DFT results

crystal & symmetry & functional & result \\
\hline
Cm2SeF4 & R-3m & DFT (r2SCAN) & Cm 6d orbital occupancy per atom 1.2; centroid of the occupied Cm 6d PDOS (VBM set to zero) -4.46 eV; Cm 5f orbital occupancy per atom 7.1; centroid of the occupied Cm 5f PDOS (VBM set to zero) -2.14 eV; selenium 4p occupation number per atom 4.7; mean energy of the filled selenium 4p states measured from the valence band edge -1.18 eV \\
ZnPd6Sc5 & Immm & DFT (r2SCAN) & scandium 3d occupation number per atom 1.8; mean energy of the filled scandium 3d states measured from the Fermi level -2.54 eV; palladium 4d occupation number per atom 9.3; mean energy of the filled palladium 4d states measured from the Fermi level -3.67 eV; zinc 3d occupation number per atom 10; mean energy of the filled zinc 3d states measured from the Fermi level -7.26 eV \\
KRb2At3 & P-3m1 & r²SCAN+rVV10 & rubidium 4p occupation number per atom 6.0; mean energy of the filled rubidium 4p states measured from the valence band edge -9.83 eV; potassium 3p occupation number per atom 6.0; mean energy of the filled potassium 3p states measured from the valence band edge -12.61 eV; astatine 6p occupation number per atom 5.7; mean energy of the filled astatine 6p states measured from the valence band edge -0.55 eV \\
GdSiO3(OH) & P21/c & DFT (r2SCAN) & silicon 3p occupation number per atom 0.9; mean energy of the filled silicon 3p states measured from the valence band edge -4.00 eV; oxygen 2p occupation number per atom 5.0; mean energy of the filled oxygen 2p states measured from the valence band edge -2.57 eV \\
Na2SH2Se & Pmc2_1 & DFT (r2SCAN) & hydrogen 1s occupation number per atom 0.7; mean energy of the filled hydrogen 1s states measured from the valence band edge -4.75 eV; selenium 4p occupation number per atom 4.9; mean energy of the filled selenium 4p states measured from the valence band edge -1.18 eV; sulfur 3p occupation number per atom 5.0; mean energy of the filled sulfur 3p states measured from the valence band edge -1.51 eV \\
AuFr & Cmcm & DFT (r2SCAN) & gold 5d occupation number per atom 9.9; mean energy of the filled gold 5d states measured from the Fermi level -3.39 eV \\
Au2IrLa5 & Pbam & DFT (r2SCAN) & gold 5d occupation number per atom 9.5; mean energy of the filled gold 5d states measured from the Fermi level -4.94 eV \\
YCI & C2/m & r²SCAN+rVV10 & yttrium 4d occupation number per atom 1.9; carbon 2p occupation number per atom 3.1; iodine 5p occupation number per atom 5.3; mean energy of the filled iodine 5p states measured from the Fermi level -3.67 eV \\
Zn6Ir5Ni & Cmmm & DFT (r2SCAN) & nickel 3d occupation number per atom 9.0; mean energy of the filled nickel 3d states measured from the Fermi level -1.40 eV; iridium 5d occupation number per atom 8.5; mean energy of the filled iridium 5d states measured from the Fermi level -2.33 eV; zinc 3d occupation number per atom 9.9; mean energy of the filled zinc 3d states measured from the Fermi level -6.88 eV \\
Cu2EuBaTe2F2 & P4mm & DFT (r2SCAN) & barium 5p occupation number per atom 5.9; mean energy of the filled barium 5p states measured from the valence band edge -14.38 eV; europium 5d occupation number per atom 0.9; mean energy of the filled europium 5d states measured from the valence band edge -5.07 eV; europium 4f occupation number per atom 7.0; mean energy of the filled europium 4f states measured from the valence band edge -0.06 eV \\
Ga2MgSr6 & Immm & DFT (r2SCAN) & gallium 4s occupation number per atom 1.6; mean energy of the filled gallium 4s states measured from the Fermi level -5.57 eV; gallium 4p occupation number per atom 3.4; mean energy of the filled gallium 4p states measured from the Fermi level -1.00 eV \\
SnCo2TlCl8 & R-3 & r²SCAN+U+rVV10 & thallium 6s occupation number per atom 2.0; mean energy of the filled thallium 6s states measured from the valence band edge -4.30 eV; thallium 6p occupation number per atom 0.7; cobalt 3d occupation number per atom 7.2; mean energy of the filled cobalt 3d states measured from the valence band edge -4.09 eV; tin 5s occupation number per atom 1.5 \\
Au2PdNb & P4/mmm & DFT (r2SCAN) & niobium 4d occupation number per atom 4.3; mean energy of the filled niobium 4d states measured from the Fermi level -2.48 eV; palladium 4d occupation number per atom 9.4; mean energy of the filled palladium 4d states measured from the Fermi level -2.35 eV; gold 5d occupation number per atom 9.6; mean energy of the filled gold 5d states measured from the Fermi level -4.98 eV \\
Hf3Ti3NiSb2 & P-62m & DFT (r2SCAN) & antimony 5s occupation number per atom 1.4; mean energy of the filled antimony 5s states measured from the Fermi level -10.63 eV; antimony 5p occupation number per atom 3.7; mean energy of the filled antimony 5p states measured from the Fermi level -3.97 eV \\
CuFeZr2 & P4/mmm & DFT (r2SCAN) & zirconium 4d occupation number per atom 3.2; mean energy of the filled zirconium 4d states measured from the Fermi level -2.02 eV; iron 3d occupation number per atom 6.8; mean energy of the filled iron 3d states measured from the Fermi level -1.74 eV; copper 3d occupation number per atom 9.6; mean energy of the filled copper 3d states measured from the Fermi level -3.43 eV \\
C18H15BrNO3P & P-1 & r²SCAN+rVV10 & carbon 2p occupation number per atom 2.8; mean energy of the filled carbon 2p states measured from the valence band edge -4.68 eV; hydrogen 1s occupation number per atom 0.7; mean energy of the filled hydrogen 1s states measured from the valence band edge -5.86 eV; phosphorus 3p occupation number per atom 1.2; mean energy of the filled phosphorus 3p states measured from the valence band edge -7.21 eV \\
Pu2O2CN2 & P-3m1 & DFT (r2SCAN) & oxygen 2p occupation number per atom 4.7; mean energy of the filled oxygen 2p states measured from the valence band edge -4.64 eV; nitrogen 2p occupation number per atom 3.8; mean energy of the filled nitrogen 2p states measured from the valence band edge -5.49 eV \\
Lu11Y5O24 & C2 & DFT (r2SCAN) & oxygen 2p occupation number per atom 4.9; mean energy of the filled oxygen 2p states measured from the valence band edge -1.89 eV \\
Au3Pd2Am & P6/mmm & DFT (r2SCAN) & americium 6d occupation number per atom 1.7; mean energy of the filled americium 6d states measured from the Fermi level -3.49 eV; americium 5f occupation number per atom 6.8; mean energy of the filled americium 5f states measured from the Fermi level -0.35 eV; palladium 4d occupation number per atom 9.4; mean energy of the filled palladium 4d states measured from the Fermi level -2.37 eV \\
Pd5HfSb & P4/mmm & DFT (r2SCAN) & hafnium 5d occupation number per atom 2.7; mean energy of the filled hafnium 5d states measured from the Fermi level -3.74 eV; palladium 4d occupation number per atom 9.3; mean energy of the filled palladium 4d states measured from the Fermi level -3.68 eV; antimony 5s occupation number per atom 1.6; mean energy of the filled antimony 5s states measured from the Fermi level -10.29 eV \\
Ba3GaSb3 & Pnma & r²SCAN+rVV10 & barium 5p occupation number per atom 6.0; mean energy of the filled barium 5p states measured from the valence band edge -13.64 eV; gallium 4s occupation number per atom 1.2; mean energy of the filled gallium 4s states measured from the valence band edge -6.53 eV; gallium 4p occupation number per atom 2.1; antimony 5s occupation number per atom 1.7 \\
Rh7La2 & P6_3/mmc & DFT (r2SCAN) & lanthanum 5d occupation number per atom 2.1; mean energy of the filled lanthanum 5d states measured from the Fermi level -2.52 eV; lanthanum 4f occupation number per atom 0.2; mean energy of the filled lanthanum 4f states measured from the Fermi level -1.69 eV; rhodium 4d occupation number per atom 8.2; mean energy of the filled rhodium 4d states measured from the Fermi level -2.43 eV \\
Hf2Nb4C3P3 & C2/c & DFT (r2SCAN) & hafnium 5d occupation number per atom 3.0; niobium 4d occupation number per atom 4.1; mean energy of the filled niobium 4d states measured from the Fermi level -3.68 eV; carbon 2p occupation number per atom 3.2; mean energy of the filled carbon 2p states measured from the Fermi level -4.31 eV; phosphorus 3p occupation number per atom 3.7 \\
RbSbF6 & R-3 & DFT (r2SCAN) & rubidium 4p occupation number per atom 6.0; mean energy of the filled rubidium 4p states measured from the valence band edge -5.62 eV; antimony 5s occupation number per atom 0.6; mean energy of the filled antimony 5s states measured from the valence band edge -6.45 eV; antimony 5p occupation number per atom 0.8; mean energy of the filled antimony 5p states measured from the valence band edge -3.25 eV \\
ordered Ta0.5Nb0.5Fe & P4/mmm & DFT (r2SCAN) & tantalum 5d occupation number per atom 4.0; mean energy of the filled tantalum 5d states measured from the Fermi level -2.78 eV; niobium 4d occupation number per atom 4.3; mean energy of the filled niobium 4d states measured from the Fermi level -2.60 eV; iron 3d occupation number per atom 6.8; mean energy of the filled iron 3d states measured from the Fermi level -2.16 eV \\
Tl3Rb2CsCl6 & C2/m & r²SCAN+rVV10 & cesium 5p occupation number per atom 6.0; mean energy of the filled cesium 5p states measured from the valence band edge -6.80 eV; rubidium 4p occupation number per atom 6.0; mean energy of the filled rubidium 4p states measured from the valence band edge -9.27 eV; thallium 6s occupation number per atom 1.9; mean energy of the filled thallium 6s states measured from the valence band edge -3.07 eV \\
HgLi2P4O12 & P2_1/c & DFT (r2SCAN) & mercury 5d occupation number per atom 9.9; mean energy of the filled mercury 5d states measured from the valence band edge -4.12 eV; phosphorus 3p occupation number per atom 1.1; mean energy of the filled phosphorus 3p states measured from the valence band edge -5.70 eV; oxygen 2p occupation number per atom 5.0; mean energy of the filled oxygen 2p states measured from the valence band edge -2.93 eV \\
ordered Zn2Ga0.5Al0.5 & Pmmm & DFT (r2SCAN) & aluminum 3p occupation number per atom 3.1; mean energy of the filled aluminum 3p states measured from the Fermi level -4.35 eV \\
ordered Ba0.8Ca0.2F2 & I4/m & DFT (r2SCAN) & barium 5p occupation number per atom 5.9; mean energy of the filled barium 5p states measured from the valence band edge -8.13 eV; fluorine 2p occupation number per atom 5.8; mean energy of the filled fluorine 2p states measured from the valence band edge -0.74 eV \\
GaLiNaI3 & P2_1/m & r²SCAN+rVV10 & gallium 4s occupation number per atom 2.0; mean energy of the filled gallium 4s states measured from the valence band edge -3.33 eV; gallium 4p occupation number per atom 1.1; iodine 5p occupation number per atom 5.5; mean energy of the filled iodine 5p states measured from the valence band edge -2.02 eV \\
In5Ge & Cmmm & DFT (r2SCAN) & indium 5s occupation number per atom 1.3; mean energy of the filled indium 5s states measured from the Fermi level -4.66 eV; indium 5p occupation number per atom 1.7; mean energy of the filled indium 5p states measured from the Fermi level -3.69 eV; germanium 4s occupation number per atom 1.6; mean energy of the filled germanium 4s states measured from the Fermi level -7.65 eV \\
AlMnY & Pnma & DFT (r2SCAN) & yttrium 4d occupation number per atom 2.1; mean energy of the filled yttrium 4d states measured from the Fermi level -1.80 eV; manganese 3d occupation number per atom 5.5; mean energy of the filled manganese 3d states measured from the Fermi level -3.32 eV; aluminum 3p occupation number per atom 2.8; mean energy of the filled aluminum 3p states measured from the Fermi level -1.89 eV \\